Experiment gives BiSe (P-3m1) a = 5.99 Å (298 K). PBE+D3(BJ) predicts that nevskite (BiSe) has a unit cell dimension a of 4.215 angstrom and a c of 22.65 angstrom.
PBE+D3(BJ) gives triclinic HfCl4 in P-1, triclinic a unit cell dimension a of 6.175 angstrom, a unit cell dimension b of 6.306 angstrom and a c of 7.388 angstrom.
In experiments on CaCsCl3 (Pm-3m), a = 5.396 Å (perovskite) and the density is 2.9 g/cm³. DFT (PBE) predicts that cubic perovskite CaCsCl3 in Pm-3m, cubic has a unit cell dimension a of 5.465 angstrom, a crystal density of 2.841 g/cm^3, an average nearest-neighbor distance of 2.959 angstrom and a mean interatomic distance between chlorine and its 2 nearest neighbouring atoms of 2.733 angstrom.
As measured, WTe2 (orthorhombic, Pmn21) has a density of 9.43 g/cm³ (298 K). rev-vdW-DF2 gives 2H-WTe2 in P6_3/mmc, hexagonal a unit cell dimension a of 3.550 angstrom, a c of 14.12 angstrom, a crystal density of 9.464 g/cm^3, an average nearest-neighbor distance of 2.743 angstrom and a mean interlayer d-spacing of 7.059 angstrom.
Experimentally, HgS (F-43m) has a = 5.85 Å (zincblende, 300 K) and a density of 7.73 g/cm³ (cubic, black, 293 K). DFT-LDA gives β-HgS in F-43m a unit cell dimension a of 5.836 angstrom, a crystal density of 7.774 g/cm^3, an average nearest-neighbor distance of 2.527 angstrom and a mean interatomic distance between sulfur and its 4 nearest neighbouring atoms of 2.527 angstrom.
Measurements on NbAs2 (monoclinic, C2/m) find a density of 7.41 g/cm³. DFT (PBEsol) gives NbAs2 in I4/mmm a unit cell dimension a of 3.400 angstrom, a c of 8.476 angstrom, a crystal density of 8.229 g/cm^3, an average nearest-neighbor distance of 2.751 angstrom and a minimum interatomic distance of 2.743 angstrom.
DFT (PBEsol) predicts that tungsten replacing manganese in rhombohedral Mn2Ba3O8 in R-3m, rhombohedral (sublattice concentration 1/4) has a unit cell dimension a of 5.745 angstrom, a c of 21.26 angstrom, a mean dopant-site bond length (CN = 4) of 1.787 angstrom and an atomic volume change ΔΩ/Ω0 of 3.114 %.
DFT (PBEsol) predicts that a (11-20) film of CdZnS2 (about 8 Å thick (on the ordered crystal's own axes)) has a unit cell dimension a of 6.518 angstrom, a unit cell dimension b of 6.811 angstrom, an average nearest-neighbor distance of 2.328 angstrom and a thickness d from the bottommost to the topmost atom of 6.570 angstrom.
rVV10 predicts that trigonal NbWS2Te2 in P3m1, trigonal has a unit cell dimension a of 3.478 angstrom, a c of 13.33 angstrom, a crystal density of 7.084 g/cm^3, an average nearest-neighbor distance of 2.587 angstrom and a mean interatomic distance between sulfur and its 3 nearest neighbouring atoms of 2.480 angstrom.
r2SCAN meta-GGA gives monoclinic WGeSi in Cm, monoclinic a unit cell dimension a of 8.627 angstrom, a unit cell dimension b of 3.268 angstrom and a c of 12.66 angstrom.
DFT (PBEsol) predicts that copper replacing ruthenium in B2 RuZr in Pm-3m, cubic (sublattice concentration 1/16) has a unit cell dimension a of 3.233 angstrom, a mean dopant-site bond length (CN = 8) of 2.798 angstrom and an atomic volume change ΔΩ/Ω0 of 0.106 %.
DFT (PBE) predicts that sulfur replacing arsenic in sperrylite (PtAs2) (x_S = 12.5%) has a unit cell dimension a of 6.054 angstrom, a mean dopant-site bond length (CN = 4) of 2.506 angstrom and an atomic volume change ΔΩ/Ω0 of -0.228 %.